Computed values

DFT-PBE predicts that TaWMoAsP2 in No. 8 has an E_f of -0.50 eV/atom.